With HSE06 hybrid DFT, we obtain for CsSbBr6 in C2/c a computed least direct gap of 2.05 eV.